Simulation summary

Cl2 O3 Rb1 Se1 Y1 in P-1, (0 1 1)-oriented surface, Cl-terminated, with O beneath, from the bulk band edges by HSE06 => electron affinity χ 2.31 eV
Ba2Cu(OH)6 in P21/c, (10-1) surface, ending in H over O, from the bulk band edges by r²SCAN => electron affinity χ 2.27 eV
BeSnAsP in I212121, (110) surface, ending in As over BeSn, from the bulk band edges by HSE06 => electron affinity χ 3.95 eV
B1 Fe5 Si2 in I4/mcm, (1 1 0)-oriented surface, Fe2Si2-terminated, with 2 Fe beneath by r²SCAN => work function φ 4.63 eV
In4 Pd2 Sc1 in P4/mmm, (1 0 1)-oriented surface, terminated by a half-occupied layer of Sc, with In beneath by r²SCAN => specific surface energy 1.07 J m-2
Co1 Ni2 Se4 in C2/m, (2 0 -1)-oriented surface, Se-terminated, with Ni beneath by r²SCAN => atom-projected moment m of the Ni atoms closest to the surface 0.47 μB, atom-projected moment m of the Co atoms closest to the surface 1.04 μB
Al2 Mg1 S4 in Pnma, (1 1 0)-oriented surface, AlS4-terminated, with Mg beneath, from the bulk band edges by r²SCAN => electron affinity χ 3.96 eV
FeSi4P4 in P1, O on P's site, site 1a at 0.76 0.64 0.56 by r2SCAN with HSE06 band edges => ZPL energy for hole capture by the 0 charge state 1.40 eV, Franck–Condon shift for hole capture at charge 0 0.21 eV, mean phonon energy ħω for hole capture at q = 0 38 meV, lower bound to the Huang-Rhys S factor for hole capture at a centre in charge state 0 5.4, classical hole capture barrier (q = 0) 1.72 eV, luminescence peak if a centre of charge 0 captures a hole radiatively 1.19 eV